non-crystalline In–Ga–Zn oxide with [In]:[Ga]:[Zn] = 1:2:1, O atom (bonded to 1 In, 1 Ga and 2 Zn at 1.88 to 2.48 Å), quenched structure 6, no defects by r2SCAN (remark: such values missed their lab check; a learned potential made the glass; the sign means little, as η is near 1) -> NQCC C_Q for ¹⁷O -1.90 MHz, asymmetry parameter η of the electric field gradient tensor 0.99